Calculated properties

## tetragonal Al₂TeS₂ in I4₁md
HSE06 results
computed band gap: 3.5 eV

## rhombohedral HSi₂O₃Br in R3
rev-vdW-DF2 results
computed band gap: 5.6 eV

## tetragonal MgOs₂Si₂ in I4/mmm
r2SCAN results
V/N: 16 Å3/atom

## tetragonal Y₅CdAs₄ in I4/m
r2SCAN results
bulk elastic modulus: 73 GPa

## monoclinic Cs₃AgPt₂Te₄ in C2/m
r2SCAN results
V/N: 35 Å3/atom

## tetragonal Na₃(O₂)₂ in P4̄m2
r2SCAN results
largest atomic magnetic moment: 0.18 μB
volume magnetization μ0M: 0.13 T
Fermi-level spin polarization magnitude: 100 %
energy gain of the FM state over the most stable alternative spin configuration: 1 meV per magnetic atom

## cubic RaIBr in F4̄3m
r2SCAN+rVV10 results
net magnetization: 0.0 Bohr magnetons per atom

## hexagonal KSiBO₄ in P6₃
r2SCAN results
theoretical density: 2.89 g/cc
energy above the lowest-energy combination of other phases: 26 meV atom⁻¹
crystal binding energy relative to isolated atoms: 6.01 eV/atom

## cubic Ba₂HgGe in Fm3̄m
r2SCAN results
theoretical density: 6.62 g/cc
energy above the lowest-energy combination of other phases: 15 meV atom⁻¹
crystal binding energy relative to isolated atoms: 2.74 eV/atom
density of states at the Fermi level: 0.041 per eV per atom

## triclinic C₂ONBr in P1̄
r2SCAN+rVV10 results
V/N: 18 Å3/atom

## orthorhombic Na₂PbO₃ in Immm
HSE06 results
computed direct gap Eg^dir: 1.56 eV

## orthorhombic NbFeSi in Pnma
r2SCAN results
theoretical density: 7.06 g/cc
energy above the lowest-energy combination of other phases: -58 meV atom⁻¹
crystal binding energy relative to isolated atoms: 5.82 eV/atom
density of states at the Fermi level: 0.59 per eV per atom

## monoclinic FePdSb₄ in P2/m
r2SCAN results
net magnetization: 0.0 Bohr magnetons per atom

## cubic TaVCo₂ in Fm3̄m
r2SCAN results
ΔHf: -0.2 eV/atom

## orthorhombic CsCu(OH)₃ in Cmcm
r2SCAN+rVV10 results
V/N: 13 Å3/atom

## Fe3PdN in Pm-3m
r2SCAN results
V/N: 11 Å3/atom